First-principles data

With MACE-MPA-0 (machine-learned potential), we obtain for Mn3Co2Ni7 (space group Pmmm) (under 12 GPa) a volume per atom of 10.8 A^3/atom.